diamond cubic Si, complex formed by zinc at a substitutional site and selenium at a substitutional site (Zn<sub>Si</sub>–Se<sub>Si</sub>), total magnetization (μB): 1 for q = +1, 0 for q = 0 by HSE06 hybrid DFT (remark: such values missed their lab check) → effective phonon energy (charge +1, along the +1/0 configuration coordinate) 24 meV, relaxation energy (charge 0, from the geometry of charge +1) 0.14 eV, Huang Rhys factor (charge 0, from the geometry of charge +1) 5.0, effective phonon energy (charge 0, along the +1/0 configuration coordinate) 28 meV, emission width at 0 K (electron capture at charge +1) 0.15 eV
amorphous HfO2 with 6.7 OH per nm², then modified (added HF: 6.7 per nm²), recoil ejection of H2O from the surface, H<sub>2</sub>O kicked as a whole along the outward surface normal, no covalent bonds to the surface, H outermost, 1.19 nm² cell, 0 K by r2SCAN meta-GGA (remark: a learned potential made the glass) → mean H-O bond length within the group (before the kick) 0.97 Å, H-F distance at its nearest contact with the surface (before the kick) 1.58 Å, total Bader charge of the group (before the kick) 0.02 e, Bader charge of the kicked H (before the kick) 0.64 e
bare Rh(111), N atom (in C4H10NSi; bonded to 2 C and Si) of reacted SiH3(NEt2) (split into C4H10NSi (on Rh) and 3 × H (on Rh)), coverage 1.01 per nm² by PBEsol ΔSCF on r2SCAN+rVV10 geometries (remark: not checked against measurements; other products may be lower) → core-level N 1s binding-energy shift (relative to N bonded to 2 C and Si in gaseous SiH3(NEt2), after adding the adsorbate-free surface's work function) -0.65 eV
α-cristobalite SiO<sub>2</sub>(101) with a single-silanol density of 4.9 nm⁻², band of the O-H stretch of weakly hydrogen-bonded OH bonded to Si (the higher in wavenumber of 2 such; 2 modes per cell) at the reacting site before the step O-SiMe3* + BCl3 → O-BCl2* + SiMe3Cl (earlier: SiMe3(NMe2) binds at O-H and loses NMe2 as HNMe2), 1.6 nm² surface cell by r2SCAN+rVV10 (remark: such values missed their lab check in r2SCAN+rVV10) → harmonic wavenumber (intensity-weighted mean) 3751 cm-1, harmonic wavenumber with D in place of H 2732 cm-1
rearranged form of bare monoclinic ZrO2(001), after adsorbing 11.2 HCl per nm², reaction HCl(g) → HCl(surface, split or whole), 1.07 nm² cell by rev-vdW-DF2//r2SCAN+rVV10 (remark: not checked against measurements; a rebuilt layer, which a real surface needn't reach) → mean reaction energy (from zero up to this coverage) -1.05 eV, mean reaction energy (from 8.4 per nm² up to this coverage) -0.41 eV
rutile TiO<sub>2</sub>, substitutional gold impurity at the titanium site (Au<sub>Ti</sub>), m = 1 μB (q = 0) and 0 μB (q = -1), metastable geometry for q = 0 and -1 by HISS (remark: one charge is never the lowest (negative U); depends on the cell's size; a lower state was found) → mass-weighted displacement ΔQ between the charge states (0/-1) 1.38 amu^½ Å, largest displacement of an atom between the charge states (0/-1) 0.15 Å
α-Al<sub>2</sub>O<sub>3</sub> in No. 167, complex formed by a substitutional zirconium impurity at the aluminum site and a substitutional magnesium impurity at the aluminum site (Zr<sub>Al</sub>–Mg<sub>Al</sub>), charge -1, spin 1/2, about C1 symmetry, nucleus: Zr with 6 O at 1.97 to 2.21 Å, part of the defect and with the most spin by r2SCAN on HSE06 geometries (remark: hardly checked against measurements for such a metal; the orbital term is left out, and may be large; the isotropic part lacks core polarization; in a test radical the isotropic part was over 25% off the all-electron value) → axial ⁹¹Zr hyperfine coupling b (A∥ = a + 2b) 25.0 MHz
Ru(0001), with a quarter layer of O in hcp hollows (2×2), band of the symmetric Ti-O stretch of O bonded to three Ru and Ti (mixed with the Ru-O stretch of O bonded to three Ru and Ti; one mode per cell) at the reacting site after the step TiCl4 → TiCl3* + Cl*, 1.0 nm² cell by r2SCAN+rVV10 (remark: such values missed their lab check in r2SCAN+rVV10; the product may have lower forms) → harmonic wavenumber 617 cm-1
a-InZnO (In:Zn = 1:2), O atom (bonded to 2 In and 2 Zn; to 2 In and 1 Zn without the defect; 2.81 Å from the defect) at interstitial H (charge -1; as H on metal; nearest metals In at 1.9 Å, In at 2.0 Å, Zn at 2.8 Å, In at 2.9 Å and Zn at 3.1 Å) by r2SCAN meta-GGA (remark: not checked against measurements; a learned potential made the glass; usually not the lowest form at this charge; without the cell's charged background, about 0.2 eV higher per unit of positive charge; with the core hole its sign may differ) → initial-state O 1s binding-energy shift (relative to its element's mean in the defect-free film) 0.12 eV, initial-state O 1s binding-energy shift (relative to the same atom without the defect) 0.04 eV
IrCp(CO)2 adsorbed on Ir(100) by rev-vdW-DF2 (remark: this method missed its lab check on binding energies; an adsorbate's ring lies on the surface, and has nearly left its metal) → harmonic free energy of adsorption at 10 Pa (200 °C) -3.25 eV, harmonic free energy of adsorption at 10 Pa (300 °C) -2.94 eV, harmonic free energy of adsorption at 10 Pa (400 °C) -2.63 eV
HfB<sub>2</sub> in No. 191, substitutional iron impurity at the hafnium site (Fe<sub>Hf</sub>), Δμ<sub>i</sub> ≤ 0 and vacancy E<sub>f</sub> ≥ 0 as the only bounds on the rich limits, no limits from other compounds by r2SCAN meta-GGA (remark: not checked against measurements; may not be converged with the cell's size) → solution energy (Hf-rich, Fe from bulk Fe) 3.84 eV, solution energy (B-rich, Fe from bulk Fe) 0.63 eV
beta-Si<sub>3</sub>N<sub>4</sub>, substitutional carbon impurity at the silicon site (C<sub>Si</sub>), total magnetization (μB): 0 for q = -2, 1 for q = -3 by DD-r2SCAN (remark: one charge is never the lowest (negative U); such values missed their lab check) → relaxation energy (charge -2, from the geometry of charge -3) 1.80 eV
hydroxylated w-ZnO(0001) with a bridging OH coverage of 5.6 nm⁻², Cl atom (bonded to Al) of intact adsorbed AlCl3, surface coverage 0.92 nm⁻² by r2SCAN ΔSCF on r2SCAN+rVV10 geometries (remark: not checked against measurements; the slab has an unscreened polarization field; partly dissociated, with a bond stretched by over 18%; at best metastable, as a reacted form is lower; a bond of the surface opens) → core-level Cl 2p3/2 binding-energy shift (relative to Cl bonded to Al in gaseous AlCl3) -4.66 eV, initial-state part of the Cl 2p3/2 shift (relative to Cl bonded to Al in gaseous AlCl3) -3.57 eV, final-state (screening) part of the Cl 2p3/2 shift (relative to Cl bonded to Al in gaseous AlCl3) -1.09 eV
Ge(100)-(2×1), with one SH and one H on each dimer, and every SH on the same side of the row, reaction S-H* + ZnEt2 → S-ZnEt* + C2H6 (first ligand exchange), 1.28 nm² cell by transition-state theory on HSE06-D3(BJ)//r2SCAN+rVV10 (remark: r2SCAN+rVV10 missed its lab check on barriers) → log10 of the rate constant of crossing the barrier in s⁻¹ (from the adsorbed state, 100 °C) 5.1, log10 of the rate constant of crossing the barrier in s⁻¹ (from the adsorbed state, 200 °C) 6.6, log10 of the rate constant of crossing the barrier in s⁻¹ (from the adsorbed state, 300 °C) 7.6, log10 of the rate constant of crossing the barrier in s⁻¹ (from the adsorbed state, 400 °C) 8.3
clean c-TaN(100) with a distorted structure, surface Ta atom (bonded to 4 N, and to Se of the adsorbate; 0.6 Å below the adsorbate-free surface's top heavy atom) beside reacted H2Se (split into HSe (on Ta) and H (on N)), surface coverage 0.65 nm⁻² by RPBE ΔSCF on r2SCAN+rVV10 geometries (remark: its lab check passed, but had no case like this; the thin slab distorts; the surface is metastable, as it has a lower form; the slab is probably too thin, so it may be 0.4 eV off; its calibration, in a metal, may not carry over; other products may be lower) → core-level Ta 4f7/2 binding energy (from the Fermi level, calibrated to one measured line) 23.30 eV